PBEsol predicts that orthorhombic VAu$_2$ in Immm, orthorhombic (remark: not the ground state) has a net moment of 0.55 μB per atom.
PBEsol predicts that orthorhombic CoGeO$_3$ in Cmcm, orthorhombic (remark: not the ground state) has a net moment of 0.60 μB per atom.
HSE06 predicts that tetragonal Sr$_2$CuFeO$_3$Se in P4/nmm, tetragonal has a net moment of 0.62 μB per atom.
WC predicts that tetragonal GdSH in P4/nmm, tetragonal has a net moment of 2.33 μB per atom.
AM05 predicts that bcc Fe in Im$\bar{3}$m, cubic (parallel spins) has a net moment of 2.13 μB per atom. When Fe (Im-3m) is measured, the saturation moment per atom is 2.22 μB (bulk).
vdW-DF-C09 predicts that rhombohedral Co$_2$CrGaO$_6$ in R3, rhombohedral (+1.6% (0001) biaxial strain, out-of-plane dimension fixed) has a net moment of 0.30 μB per atom.
rev-vdW-DF2+SOC predicts that hexagonal CeHI$_2$ in P6$_3$/mmc, hexagonal has a net moment of 0.24 μB per atom.
PBEsol gives tetragonal LaNi$_2$S$_4$ in I4$_1$/a, tetragonal a net moment of 0.13 μB per atom.
r2SCAN gives tetragonal Fe$_2$CrCSn in P4/mmm, tetragonal ((001) in-plane biaxial strain of +1%) a net moment of 1.32 μB per atom.
r2SCAN gives triclinic RuCo$_3$NiAg$_3$ in P1, triclinic (P1-type order, 40% pairs of dissimilar atoms) a net moment of 1.04 μB per atom.
PBEsol gives cubic TiAg in Pm$\bar{3}$m, cubic a net moment of 0.49 μB per atom.
PBEsol predicts that Co2Pt2Ni3 in C2/m (+1.6% uniaxial strain along [010]) has a net moment of 0.90 μB per atom.